Computed values

- K7Al2Sb5 (space group P2_1/m), (100) facet: r2SCAN meta-GGA adsorption energy of the undissociated H2 molecule with the r²SCAN meta-GGA -0.06 eV
- Sc5AsS4 (space group Immm), (010) facet: r2SCAN meta-GGA adsorption energy of the undissociated H2 molecule with the r²SCAN meta-GGA -0.15 eV
- TbMgGa (space group P-62m), (11-21) facet: r2SCAN meta-GGA adsorption energy of the undissociated H2 molecule with the r²SCAN meta-GGA -0.21 eV
- Mg2Pd5Sb (space group Pbam), (201) surface: r2SCAN meta-GGA adsorption energy of the undissociated H2 molecule with the r²SCAN meta-GGA -0.25 eV
- Li2Ti6O13 (space group C2/m), (110) facet: r2SCAN meta-GGA adsorption energy of the undissociated H2 molecule with the r²SCAN meta-GGA -0.11 eV
- Ca3Ag3In8 (space group Immm), (100) facet: r2SCAN meta-GGA adsorption energy of the undissociated H2 molecule with the r²SCAN meta-GGA -0.11 eV
- Zr5Al2C3 (space group R-3m), (0001) facet: r2SCAN meta-GGA adsorption energy of the undissociated H2 molecule with the r²SCAN meta-GGA -0.22 eV
- Zr4BN3 (space group Cmmm), (010) facet: r2SCAN meta-GGA adsorption energy of the undissociated H2 molecule with the r²SCAN meta-GGA -0.17 eV
- CrGeO2 (space group R-3m), (11-3) facet: r2SCAN meta-GGA adsorption energy of the undissociated H2 molecule with the r²SCAN meta-GGA -0.19 eV
- Co4MnS8 (space group C2/m), (11-1) facet: r2SCAN meta-GGA adsorption energy of the undissociated H2 molecule with the r²SCAN meta-GGA -0.22 eV
- Pd5Si2 (space group C2/c), (111) facet: r2SCAN meta-GGA adsorption energy of the undissociated H2 molecule with the r²SCAN meta-GGA -0.44 eV
- FeSi-type PdGa, (100) facet: r2SCAN meta-GGA adsorption energy of the undissociated H2 molecule with the r²SCAN meta-GGA -0.16 eV
- beta-Zn2V2O7 (space group C2/m), (110) surface: r2SCAN meta-GGA adsorption energy of the undissociated H2 molecule with the r²SCAN meta-GGA -0.09 eV
- wurtzite MgTe, (10-10) facet: r2SCAN meta-GGA adsorption energy of the undissociated H2 molecule with the r²SCAN meta-GGA -0.09 eV
- Mg3TeO6 (space group R-3), (01-12) facet: r2SCAN meta-GGA adsorption energy of the undissociated H2 molecule with the r²SCAN meta-GGA -0.24 eV